Computed values

Q: What does r2SCAN with HSE06 band edges give for interstitial Rb in Rb2ThF6 [P-62m] (in the growth that favours it most) (remark: further charges may be stable)?
A: The defect formation energy with EF halfway between the VBM and CBM is -0.99 eV.